{"compound": "polar orthorhombic (Pca21) Hf0.5Zr0.5O2 with Ba on 3.12% of the cation sites and compensating vacancies on 1.56% of the O sites", "system": "(001) film at +2% biaxial strain, one quasi-random Zr16Hf15BaO63 cell, uniform polarization reversal with the polar and spacer layers swapping roles", "method": "DFT (LDA)", "remark": "not checked against measurements", "energy of the reversed state relative to the start, with the dopants left in place [meV per formula unit]": 19.9, "spontaneous polarization (half the charge switched along c) [μC/cm²]": 45.9}
{"compound": "Th diffusion along the coincidence interface of Ir(111) with bcc Ta(110)", "system": "matched at 6:5 surface cells, rotated by 19.5°, Ta strained by 0.8% and -1.3%", "method": "DFT-r2SCAN", "remark": "this method missed its lab check; an idealized interface", "segregation energy from its most stable site in bulk Ir (negative if bound) [eV]": -0.78}
{"compound": "W-W contact between bcc (001) faces with interfacial O at 3.3 at/nm²", "system": "listed from the bottom up, close-packed rows parallel", "method": "DFT-r2SCAN", "remark": "this method missed its lab check; an idealized interface; it has moments that may be an artifact", "work of separation (at the weakest cut) [J/m²]": 6.53}
{"compound": "amorphous In-Ga-Zn-O (In:Ga:Zn = 2:3:1)", "system": "O atom (bonded to 1 In and 2 Ga; 3.29 Å from the defect) at an O vacancy with one H 2.5 Å away (charge -1; as H on metal; the missing O was bonded to 2 In, 1 Ga and 1 Zn; the metals nearest to the vacant site are In at 1.6 Å, Ga at 1.7 Å, Zn at 2.3 Å, In at 2.6 Å and In at 3.5 Å)", "method": "HSE06 on r²SCAN geometries", "remark": "such values missed their lab check; a learned potential made the glass; metals trap two of the electrons, and in HSE06 such forms are almost never as stable as charge +1", "quadrupole coupling C_Q of ¹⁷O [MHz]": 5.04}
{"compound": "intermediate in the aqueous cleavage of the Si-O bond of Si-OH at a corner of the cube Si8O12, whose other corners bear H (a cluster model of SiO2) by water (helped by H3PO4)", "system": "3 further explicit waters, etchant at 1 mol/L, associative path; at this point: adduct", "method": "ωB97M-V/SMD//B3LYP-D4", "remark": "a structure keeps a stray imaginary mode", "Si-O Wiberg bond order (bond to the leaving group)": 0.37, "intrinsic atomic orbital charge on the central Si [e]": 1.88, "intrinsic atomic orbital charge on the leaving O [e]": -0.71}
{"compound": "ordered Hf₀.₅Zr₀.₅O₂", "space_group": "Pc, monoclinic", "system": "Si_Hf-Mg_Hf associate, polar orthorhombic phase, Hf and Zr in alternate (001) planes, charge -1, spin 1/2, about C1 symmetry, nucleus: Mg with 6 O at 2.02 to 2.42 Å, part of the defect, 5.24 Å from the atom with the most spin", "method": "DD-PBE0 on HSE06 geometries", "remark": "this charge is never the stable one; the isotropic part lacks core polarization", "isotropic ²⁵Mg hyperfine coupling a [MHz]": 0.07, "axial ²⁵Mg hyperfine coupling b (A∥ = a + 2b) [MHz]": -0.04}
{"compound": "(101) facet of SiO₂ in the α-cristobalite phase capped with 4.9 F per nm²", "system": "N atom (bonded to 2 C and Si) of intact adsorbed SiMe2(NMe2)2, coverage 0.61 per nm²", "method": "r²SCAN+rVV10", "bond length N-C [Å]": 1.45, "bond length N-Si [Å]": 1.71, "height above the adsorbate-free surface's top heavy atom [Å]": 3.1}
{"compound": "diamond cubic elemental silicon", "system": "Va_Si-S_Si associate, in its lowest form at each charge", "method": "DFT-HSE06", "relaxation volume (charge +1, Fermi level at the valence band top) [Å³]": -15.6, "relaxation volume (charge +1, Fermi level at the conduction band bottom) [Å³]": -18.4, "slope of the formation energy with tensile biaxial strain in the (001) plane (charge +1, Fermi level at the valence band top, minimum over orientations) [meV/%]": 68, "slope of the formation energy with tensile biaxial strain in the (001) plane (charge +1, Fermi level at the valence band top, maximum over orientations) [meV/%]": 223, "slope of the formation energy with tensile strain under uniaxial stress along [110] (charge +1, Fermi level at the valence band top, minimum over orientations) [meV/%]": -18, "slope of the formation energy with tensile strain under uniaxial stress along [110] (charge +1, Fermi level at the valence band top, maximum over orientations) [meV/%]": 226}
{"compound": "amorphous In-Zn-O with In:Zn = 1:3", "system": "In atom (bonded to 6 O; 3.07 Å from the defect) at interstitial H (charge +1; as a hydroxyl; nearest metals Zn at 2.4 Å, Zn at 2.4 Å, Zn at 2.6 Å, Zn at 2.6 Å and In at 2.6 Å)", "method": "LAK on r²SCAN geometries", "remark": "such values missed their lab check, which had only other elements; a learned potential made the glass", "quadrupole coupling C_Q of ¹¹⁵In [MHz]": 238}
{"compound": "a-HfO₂ with F coverage of 6.7 nm⁻²", "system": "F atom (bonded to Hf of the surface) of reacted XeF2 (split into Xe (with no bond to the surface) and 2 × F (on Hf)), coverage 0.84 per nm²", "method": "HSE06 ΔSCF on r²SCAN+rVV10 geometries", "remark": "its lab check passed, but had no case like this; one small patch, and a learned potential made the glass; the surface is metastable, as it has a lower form; other products may be lower", "core-level F 1s binding energy (from the vacuum level of the adsorbate-free surface, calibrated to one measured line) [eV]": 689.23}
{"compound": "dissociation of adsorbed NH₃ into adsorbed NH₂ and H on Cl-precovered Rh(211) (5.6 Cl atoms per nm²)", "system": "1.07 nm² cell", "method": "harmonic transition-state theory on optB88-vdW//rev-vdW-DF2", "remark": "the same calculation in rev-vdW-DF2 missed its lab check on clean surfaces' barriers; the barrier may be too high, as the path starts above the reactants' lowest state; the layer rearranges into a higher form than its reference, and a lower one may exist", "log10 of the forward rate constant in s⁻¹ (200 °C)": -3.6, "log10 of the forward rate constant in s⁻¹ (300 °C)": -0.7, "log10 of the forward rate constant in s⁻¹ (400 °C)": 1.3, "log10 of the backward rate constant in s⁻¹ (300 °C, per site at unit coverages)": 4.6}
{"compound": "3C-gallium monophosphide", "system": "Ga_P, net spin 1 μB at charge -1 and 0 μB at charge -2", "method": "DD-r²SCAN", "remark": "such barriers missed their lab check, and real ones can be far lower", "classical capture barrier from the configuration-coordinate curves (electron capture at charge -1) [eV]": 0.54, "Marcus capture barrier (electron capture at charge -1) [eV]": 0.66, "Marcus capture barrier (hole capture at charge -2) [eV]": 0.86}